Computed values

formula & system & method & remark & result \\
\hline
isolated neutral Y–Xe diatomic system & lowest-lying state found, measured from the free-atom dissociation limit & scalar-relativistic PBE0 & not checked against measurements & energy relative to the separated atoms at R = 3.75 Å 0.039 eV \\
CH₂CCH* → CH₂C* + CH* on Al/Rh-terminated RhAl(110) & - & harmonic transition-state theory on r2SCAN+rVV10//rev-vdW-DF2 & the same calculation in rev-vdW-DF2 missed its lab check on barriers & log10 of the forward rate coefficient in s⁻¹ at 200 °C -6.5; log10 of the forward rate coefficient in s⁻¹ at 300 °C -3.0; log10 of the forward rate coefficient in s⁻¹ at 400 °C -0.6; log10 of the reverse rate constant in s⁻¹ at 300 °C, per site at unit coverages 6.9 \\
diamond (C) & Si at an interstitial site (Siᵢ), charge state -1, 1 unpaired electron, free-carrier scattering neglected, defect concentration 1 × 10²⁰ cm⁻³ & r2SCAN + T-matrix and Boltzmann transport & this method missed its lab check on dopants that give free carriers; leaves out scattering by the defect's spin or reorientation & mean inverse phonon lifetime at 4 THz from defect-induced force-constant changes alone 0.61 ns⁻¹; mean inverse phonon lifetime at 6 THz from defect-induced force-constant changes alone 4.6 ns⁻¹; mean inverse phonon lifetime at 8 THz from defect-induced force-constant changes alone 100 ns⁻¹; mean inverse phonon lifetime at 12 THz from defect-induced force-constant changes alone 52 ns⁻¹; mean inverse phonon lifetime at 16 THz from defect-induced force-constant changes alone 150 ns⁻¹; mean inverse phonon lifetime at 24 THz from defect-induced force-constant changes alone 130 ns⁻¹ \\
Be-doped m-HfO₂ (P21/c), 9.38 cat% Be, with 4.69% compensating O vacancies & cell and ions relaxed to zero stress, single Hf₂₉Be₃O₆₁ SQS cell & r2SCAN+rVV10 & not checked against measurements & calculated E_gap (counting any defect levels) 4.04 eV \\
gallium zinc oxide (amorphous, 1 Ga per 2 Zn) & O atom (neighbours Ga at 1.83 Å (which has 3 O), Zn at 2.00 Å (4 O), Zn at 2.07 Å (4 O), Ga at 2.13 Å (5 O); 2.98 Å from the defect) at an O vacancy (charge +1; the missing O was bonded to 2 Ga and 1 Zn; nearest metals Ga at 1.7 Å, Ga at 1.7 Å, Zn at 2.2 Å, Zn at 2.7 Å and Zn at 3.6 Å) & r²SCAN & a learned potential made the glass; this form is never the stable one in HSE06 & Ns↑ − Ns↓ in the atom's PAW sphere 0.003 electrons; spin-up minus spin-down p occupancy of the atom's PAW sphere 0.072 electrons \\
sinoite (Si₂N₂O) & N vacancy defect (Vac_{N}), charge +2, spin 1/2, about C1 symmetry, nucleus: O with 2 Si at 1.59 to 1.67 Å, 3.64 Å from the atom with the most spin & HSE & this charge is never the stable one & site-projected net spin of p character (PAW sphere) 0.022 electrons \\
one N atom replacing one O atom in a-In₂O₃ & O site with In nearest neighbors at 2.10, 2.18, 2.21 and 2.22 Å before doping, EC − EF = 0, energies referred to ½N₂ and ½O₂ & HSE06 (relaxed in HSE06) & a learned potential made the glass; not checked against measurements, and a related check on crystals missed; one site in one model & E^f (q = +1) 4.54 eV; E^f (q = 0) 4.69 eV; E^f (q = -1) 4.28 eV \\
Si(110) with adsorbed H covering the rest of the surface & band of the antisymmetric stretch of H bonded to Ge and Si (one mode per cell) at the reacting site after the step GeH3* → GeH* + H2(g) (at two bonded surface atoms (Si-GeH3 and Si-H)), slab model with a cell area of 1.3 nm² & rev-vdW-DF2 & the product may have lower forms & ω_harm 1466 1/cm \\
a regular Ga-O bond near the interface of amorphous HfO2 on amorphous InGa3Zn2O8 & 2.2 Å into the amorphous InGa3Zn2O8 from interface 1, total charge 0, reaction: Ga-O + H2 → Ga-H + H-O & r2SCAN+rVV10 + transition-state theory with a kT/h prefactor & one path at one site in one model; the bonds that change differ from those named; not checked against measurements & log10 of the ZPE-corrected forward rate constant in s⁻¹ at 125 °C -4.1; log10 of the ZPE-corrected forward rate constant in s⁻¹ at 400 °C 3.1; log10 k_−1 (k_−1 in s⁻¹, reverse step, ZPE-corrected) at 125 °C -2.7; log10 k_−1 (k_−1 in s⁻¹, reverse step, ZPE-corrected) at 400 °C 3.9 \\
gas-phase ion-pair formation e⁻ + SiMe3(OPh) → SiMe3⁺ + OPh⁻ + e⁻ & - & PBE0-D3(BJ)//ωB97X-D3(BJ) & not checked against measurements & thermochemical threshold at 0 K 8.17 eV \\
dissociative electron capture by gaseous MoSF₂ to give MoF₂ + S⁻ & - & r2SCAN-D4//ωB97X-D3(BJ) & not checked against measurements & thermochemical threshold at 0 K 2.72 eV \\
fluorinated (1̄11) surface of monoclinic HfO₂ with 18.3 F atoms per nm² & reaction Hf(NH3)2* + 4 F* → Hf vacancy + HfF4(NH3)2(g) at a top Hf atom (originally bonded to already come out onto the surface, 6.3 Å from its site, and has 6 F), after surface restructuring, in a cell of 1.31 nm² & r2SCAN+rVV10 & not checked against measurements; the surface has many rebuilt forms, and lower ones may exist; the surface is metastable, as it has a lower form & etch product desorption energy 4.00 eV \\
wurtzite-phase AlN & (0001)-oriented film at +1% biaxial strain, lowest unconstrained polarization-switching path found for 48 formula units & HSE06 on r2SCAN+rVV10 geometries & - & calculated E_gap (at the transition state) 5.02 eV \\
dissociative electron capture by gaseous NbOBr to give NbBr + O⁻ & - & CCSD(T)//ωB97X-D3(BJ) & not checked against measurements; some of this molecule's thresholds have a large triples correction & thermochemical threshold at 0 K 6.29 eV \\
surface reaction H₂O* + I* ⟶ HI* + OH* on the Al/Ni-terminated NiAl(110) slab & - & r2SCAN+rVV10//rev-vdW-DF2 & not checked against measurements & surface reaction energy ΔE, each adsorbate in its own cell 1.27 eV \\
ZrO₂:(Sc,F) in the polar Pca2₁ phase, 12.5% cation-site Sc and 6.25% anion-site F & cell and ions relaxed to zero stress, single Zr₂₈Sc₄O₆₀F₄ SQS cell & GGA-PBEsol & not checked against measurements & direction-averaged optical permittivity 5.30 \\